Formula & Case & Method & Remark & Result \\
\hline
isolated (11-20)-oriented La₂O₃ film with 8 cation layers, taken from the hexagonal P-3m1 structure & reference cell for hkl: 3.9 × 3.9 × 6.1 Å, adsorbate loading per face: 4 H₂O per 41 Å² & r2SCAN+rVV10 & this method missed its lab check & surface energy per unit area (mean of both faces, relative to the crystal and free H2O at 0 K) -0.79 J/m^2; adsorption energy per H₂O relative to the bare film (negative if favorable) -1.361 eV \\
a shorted capacitor of polar (Pca21) HfO2 (001) between Mo(110) electrodes & 8 cation planes thick, bcc Mo strained to fit the film, abrupt single-domain model, polarization counted from cubic fluorite, with 1/2 N added for each outermost cation at its top interface, polarized away from the top interface & TASK on r2SCAN+rVV10 geometries & the same calculation in HSE06 missed its lab check & n-type Schottky barrier with polarisation pointing away from the interface 2.43 eV; Φn (P pointing toward the interface) 2.85 eV; hole SBH at the interface on the tail side of the polarization vector 3.43 eV; p-type Schottky barrier with polarisation pointing towards the interface 3.01 eV \\
the gas-phase abstraction Pt(CH3)2(CO)2 + Cl → Pt(CH2)(CH3)(CO)2 + HCl & - & ωB97M-V//ωB97X-D3(BJ) & - & transmission coefficient κ (Eckart tunneling, highest TS, 100 °C) 1; transmission coefficient κ (Eckart tunneling, highest TS, 200 °C) 1; transmission coefficient κ (Eckart tunneling, highest TS, 300 °C) 1; transmission coefficient κ (Eckart tunneling, highest TS, 400 °C) 1 \\
(110) face of rutile TiO₂ without adsorbates & reaction Ti* + SnCl4(g) → [1 Sn in Ti's place]* + TiCl4(g) at a top Ti atom (originally bonded to 5 O), 1.15 nm^2 surface supercell & RPBE//r2SCAN+rVV10 & not checked against measurements; sensitive to the slab's thickness & conversion reaction energy 1.44 eV \\